Simulation summary

[r2SCAN on HSE06 geometries] o-hafnium(IV) oxide (Pca21), N–Al complex (N_O–Al_Hf), charge +3, spin 1/2, on the O site with 3 Hf at a mean 2.10 Å, about C1 symmetry, nucleus: Hf with 7 O at 2.06 to 2.29 Å, 3.08 Å from the atom with the most spin (remark: the electron may be partly the host's own; the isotropic part lacks core polarization): isotropic ¹⁷⁷Hf hyperfine coupling a = 21.6 MHz, axial ¹⁷⁷Hf hyperfine coupling b (A∥ = a + 2b) = 2.92 MHz